Within harmonic transition-state theory on rev-vdW-DF2, the decomposition of adsorbed Mo(HCl)NCl₂ to adsorbed MoNCl₂ and HCl over the Mo/N-terminated (001) surface of β-Mo₂N (remark: this method missed its lab check on barriers) is found to have a log10(k_rev/s⁻¹) at 300 °C, per site at unit coverages of 10.7.

CH₃CH₂C(O)CHCHCHCH* dissociation to CH₃CHC(O)CHCHCHCH* + H* at the (111) surface of nickel was studied in harmonic transition-state theory on optB88-vdW//rev-vdW-DF2 (remark: the same calculation in rev-vdW-DF2 missed its lab check on barriers; close to its periodic image, so may depend on the cell's size), where its log10(k_rev/s⁻¹) at 300 °C, per site at unit coverages equals 8.0.

CH₃CCH₂* dissociation to CH₂CCH₂* + H* at the (0001) surface of cobalt was studied in harmonic transition-state theory on RPBE//rev-vdW-DF2 (remark: the program warned about an electronic state), where its log10(k_rev/s⁻¹) at 300 °C, per site at unit coverages equals 8.7.

the reaction NH3* + Cl* → NH2* + HCl* on Si-terminated tetragonal MoSi2(112) was studied in harmonic transition-state theory on RPBE//rev-vdW-DF2, where its log10(k_rev/s⁻¹) at 300 °C, per site at unit coverages equals 12.6.

the reaction BHCl* → BCl* + H* on Rh(211) was studied in harmonic transition-state theory on optB88-vdW//rev-vdW-DF2 (remark: the same calculation in rev-vdW-DF2 missed its lab check on barriers), where its log10(k_rev/s⁻¹) at 300 °C, per site at unit coverages equals 8.3.

Within harmonic transition-state theory on RPBE//rev-vdW-DF2, the reaction C2H4* → CH2CH* + H* on Cu(111) is found to have a log10(k_rev/s⁻¹) at 300 °C, per site at unit coverages of 7.0 and a log10 of the reaction probability per gas-surface collision at 300 °C of -17.6.

Within harmonic transition-state theory on RPBE//rev-vdW-DF2, the reaction Al(CH3CH(CH2)CH3)2Cl* → Al(CH3CH(CH2)CH3)2* + Cl* on Al/Ir-terminated IrAl(110) (remark: the saddle has no imaginary mode on a rigid slab; the saddle is mainly another motion than the bond's breaking) is found to have a log10(k_rev/s⁻¹) at 300 °C, per site at unit coverages of 10.7 and a log10 of the reaction probability per gas-surface collision at 300 °C of -6.0.

Within harmonic transition-state theory on RPBE//rev-vdW-DF2, the reaction CH3CH2CH2CH3* → CH3CH2CH2CH2* + H* on Si-terminated C49-TiSi2(021) (axes a < c < b) is found to have a log10(k_rev/s⁻¹) at 300 °C, per site at unit coverages of -4.1 and a log10 of the reaction probability per gas-surface collision at 300 °C of -22.2.

the reaction NH* → H* + N* on Mo(110) precovered with 12.5 NH per nm² (1.12 nm² cell) was studied in harmonic transition-state theory on RPBE//rev-vdW-DF2, where its log10(k_rev/s⁻¹) at 300 °C, per site at unit coverages equals 0.7.

SiH₂F₂* dissociation to SiH₂F* + F* at the (0001) surface of ruthenium was studied in harmonic transition-state theory on rev-vdW-DF2 (remark: this method missed its lab check on barriers; the path may rise further; it probably has a faster way to split; only an estimate, as no saddle converged; a reactant or product has no intact minimum), where its log10(k_rev/s⁻¹) at 300 °C, per site at unit coverages equals 0.7.

Within harmonic transition-state theory on r²SCAN+rVV10//rev-vdW-DF2, the reaction Ta(N(CH3)2)5* → Ta(N(CH3)2)4* + N(CH3)2* on N-terminated ε-TaN(10-11) (remark: the same calculation in rev-vdW-DF2 missed its lab check on barriers; no saddle, as the path falls straight to the products) is found to have a log10(k_rev/s⁻¹) at 300 °C, per site at unit coverages of -9.8 and a log10 of the reaction probability per gas-surface collision at 300 °C of 0.0.

Within harmonic transition-state theory on RPBE//rev-vdW-DF2, the reaction SiH2SiH2* → 2 SiH2* on Si-terminated CoSi2(111) (remark: no saddle was found on the path) is found to have a log10(k_rev/s⁻¹) at 300 °C, per site at unit coverages of 12.3.

the reaction Co(CH2CHCH2)* → Co* + CH2CHCH2* on Co/Si-terminated CoSi(100) precovered with 8.5 SiCl per nm² (A = 1.17 nm²) was studied in harmonic transition-state theory on optB88-vdW//rev-vdW-DF2 (remark: the same calculation in rev-vdW-DF2 missed its lab check on clean surfaces' barriers; the layer rearranges into a higher form than its reference, and a lower one may exist; the program warned about an electronic state; an adsorbed state may be short-lived; the search may have missed a lower arrangement of the layer; a lower path may have been missed; no saddle, and the path may rise further), where its log10(k_rev/s⁻¹) at 300 °C, per site at unit coverages equals 7.3.

the reaction cyclo[C(CH2CH3)(SiCl2)CHCHCHCH]* → cyclo[C(CH2CH3)(SiCl)CHCHCHCH]* + Cl* on Ni/Si-terminated NiSi(111) was studied in harmonic transition-state theory on rev-vdW-DF2 (remark: this method missed its lab check on barriers; the surface itself rearranges; the saddle has no imaginary mode on a rigid slab; the barrier may be too low, as DFT didn't follow the whole path), where its log10(k_rev/s⁻¹) at 300 °C, per site at unit coverages equals 5.9.

Cl atom transfer from adsorbed SiCl₂I₂ to the Si-terminated TaSi₂(101̄2) surface, leaving SiClI₂* was studied in harmonic transition-state theory on RPBE//rev-vdW-DF2, where its log10(k_rev/s⁻¹) at 300 °C, per site at unit coverages equals -0.6 and its log10 of the reaction probability per gas-surface collision at 300 °C equals -13.2.

Within harmonic transition-state theory on optB88-vdW//rev-vdW-DF2, the reaction SiCl3I* → SiCl2I* + Cl* on Ni-terminated δ-Ni2Si(100) (axes b < a < c) (remark: the same calculation in rev-vdW-DF2 missed its lab check on barriers; a bond is so stretched that an adsorbate may be little more than its pieces; the saddle is mainly another motion than the bond's breaking) is found to have a log10(k_rev/s⁻¹) at 300 °C, per site at unit coverages of -2.7.

the reaction Cu(Cp)* + H* → Cu* + CpH* on Al-terminated θ-CuAl2(001) was studied in harmonic transition-state theory on r²SCAN+rVV10//rev-vdW-DF2 (remark: the same calculation in rev-vdW-DF2 missed its lab check on barriers; the surface itself rearranges; the saddle is only one stage's, and another may be higher; DFT didn't follow the whole path), where its log10(k_rev/s⁻¹) at 300 °C, per site at unit coverages equals 3.4.

H₂* → 2 H* on Al/Rh-terminated RhAl(110) was studied in harmonic transition-state theory on r²SCAN+rVV10//rev-vdW-DF2 (remark: the same calculation in rev-vdW-DF2 missed its lab check on barriers; it probably has a faster way to split), where its log10(k_rev/s⁻¹) at 300 °C, per site at unit coverages equals 8.8 and its log10 of the reaction probability per gas-surface collision at 300 °C equals 0.0.

Within harmonic transition-state theory on rev-vdW-DF2, the reaction Ru(CH3C(O)CC(CH3)O)(acac)2* → Ru(acac)2* + CH3C(O)CC(CH3)O* on Al-terminated RuAl(100) (acac: acetylacetonate) (remark: this method missed its lab check on barriers) is found to have a log10(k_rev/s⁻¹) at 300 °C, per site at unit coverages of -10.8.

Within harmonic transition-state theory on r²SCAN+rVV10//rev-vdW-DF2, the reaction WBr3* → WBr2* + Br* on W(110) (remark: the same calculation in rev-vdW-DF2 missed its lab check on barriers; no saddle, as the path falls straight to the products; a reactant or product has no intact minimum; further bonds break past the saddle) is found to have a log10(k_rev/s⁻¹) at 300 °C, per site at unit coverages of 2.1.

the step in which adsorbed TaI₅ and adsorbed AlH₂ react to give adsorbed TaI₄ and adsorbed AlH₂I on Al-terminated Al₃Ta(110) was studied in harmonic transition-state theory on RPBE//rev-vdW-DF2 (remark: further bonds break past the saddle), where its log10(k_rev/s⁻¹) at 300 °C, per site at unit coverages equals -4.0.

Within harmonic transition-state theory on optB88-vdW//rev-vdW-DF2, the reaction Al(Me-amd)I2* → Al(Me-amd)I* + I* on Al/Co-terminated CoAl(110) (Me-amd: N,N'-dimethylacetamidinate) (remark: the same calculation in rev-vdW-DF2 missed its lab check on barriers; a bond is so stretched that an adsorbate may be little more than its pieces) is found to have a log10(k_rev/s⁻¹) at 300 °C, per site at unit coverages of 9.0.

H atom transfer from adsorbed CH₂N to the Si-terminated NbSi₂(101̄2) surface, leaving HCN* was studied in harmonic transition-state theory on r²SCAN+rVV10//rev-vdW-DF2 (remark: the same calculation in rev-vdW-DF2 missed its lab check on barriers), where its log10(k_rev/s⁻¹) at 300 °C, per site at unit coverages equals 2.0.

Within harmonic transition-state theory on RPBE//rev-vdW-DF2, Al(CH₃CH(CH₂)CH₃)2I* dissociation to Al(CH₃CH(CH₂)CH₃)I* + CH₃CH(CH₂)CH₃* on the Al/Sc termination of Al₃Sc(111) is found to have a log10(k_rev/s⁻¹) at 300 °C, per site at unit coverages of 4.4 and a log10 of the reaction probability per gas-surface collision at 300 °C of -10.7.